compound & symmetry & functional & net spin moment [μB/atom] \\
\hline
Na2CeScCl8 & P2/m & r2SCAN+U & 0.08 \\
Ca9In4 & I4/m & DFT (r2SCAN) & 0.05 \\